Computed values

formula & space group & system & method & static dielectric constant ε0 & experimental value \\
\hline
Cs2PoBr2Cl4 & I4/mmm & - & r2SCAN meta-GGA & 7 & - \\
BaTaNbO6 & Cm & - & r2SCAN meta-GGA & 15 & - \\
dibismuth triselenide (Bi2Se3) & P21/m & biaxially strained by -4.5% in the (100) plane & r2SCAN meta-GGA & 42 & unstrained Bi2Se3 (R-3m): static permittivity = 113 (in the basal plane) \\
NaB2NbO6 & R-3 & - & r2SCAN+D3(BJ)-ATM & 13 & - \\
ordered K0.5Rb0.5AlS2 & Pm & - & DFT (PBEsol) & 9 & - \\
AgLiSn2Br6 & R3 & - & DFT (PBEsol) & 23 & - \\
ordered AlP0.75As0.25 & Pmm2 & - & DFT (PBEsol) & 11 & - \\
orthorhombic zinc silicon nitride & - & +1% (001) biaxial strain, out-of-plane dimension fixed & DFT (PBEsol) & 10 & - \\